Simulation summary

Hf2TiO6 (space group #164) by r2SCAN+rVV10 (remark: doubtful: it includes the strain energy of another functional's geometry) -> formation energy per atom -3.64 eV atom⁻¹
Sb2POF (space group #129) by LDA -> volume 16.8 A^3/atom
KLaSn2O6 (space group #123) by vdW-DF (remark: doubtful: it includes the strain energy of another functional's geometry) -> formation energy per atom -2.11 eV atom⁻¹
ordered IrNiSi0.5Ge1.5 (space group #6), at 12 gigapascals by PBEsol -> longest Ge bond length in the first coordination shell 2.734 Å, (V − V_0)/V_0 -5.684 %